Calculated properties

compound & system & theory & remark & result \\
\hline
the reaction AlCl4* → AlCl3* + Cl* on Al-terminated RuAl(100) & - & harmonic transition-state theory on r2SCAN+rVV10//rev-vdW-DF2 & the same calculation in rev-vdW-DF2 missed its lab check on barriers & log10 of the forward rate constant in s⁻¹ (200 °C) 9.8; log10 of the forward rate constant in s⁻¹ (300 °C) 10.4; log10 of the forward rate constant in s⁻¹ (400 °C) 10.7; log10 of the backward rate constant in s⁻¹ (300 °C, per site at unit coverages) 10.2 \\
OH⁻ + HfO(OH) fragmentation channel in DEA to gaseous HfO(OH)$_2$ & - & ωB97M-V//ωB97X-D3(BJ) & not checked against measurements & thermochemical threshold energy at 0 K 3.52 eV \\
a-WO$_3$ with 4.1 OH/nm² (W native oxide model) & reaction hexyne → C6H9* + H* (by C-H scission; hexyne = 3-hexyne), 1.46 nm² cell, gas at 10 Pa & transition-state theory on rev-vdW-DF2//r2SCAN+rVV10 & this method missed its lab check on sticking probabilities; a by-product's leaving isn't counted; a lower path may exist; a spin crossing wasn't calculated; its electronic state is in doubt; one patch of a glass that a learned potential made; the product can fall back, so it assumes a further step that takes 1 s; with estimated vibrations & log10 of the net rate per site in s⁻¹, ignoring competing reactions (150 °C) -23.1; log10 of the net rate per site in s⁻¹, ignoring competing reactions (250 °C) -21.5; log10 of the net rate per site in s⁻¹, ignoring competing reactions (350 °C) -20.4; log10 of the net rate per site in s⁻¹, ignoring competing reactions (450 °C) -19.6 \\
clean C54-TiSi$_2$(001) & O atom (bonded to 2 Si and Ti of the surface) of reacted O3 (split into 3 × O (on Si and Ti)), coverage 0.64 per nm² & RPBE ΔSCF on r2SCAN+rVV10 geometries & its lab check passed, but had no case like this; the thin slab distorts; the surface is metastable, as it has a lower form; other products may be lower & core-level O 1s binding energy (from the Fermi level, calibrated to one measured line) 531.56 eV \\